Computed values

Task: estimate the r2SCAN, for one domain at 0 K result for half-Heusler ZrPdSn.
Answer: unsigned longitudinal piezoelectric modulus d in the c direction 0.0 pC/N

Task: estimate the r2SCAN, for one domain at 0 K result for LaRhTe in No. 216.
Answer: unsigned longitudinal piezoelectric modulus d in the c direction 0.0 pC/N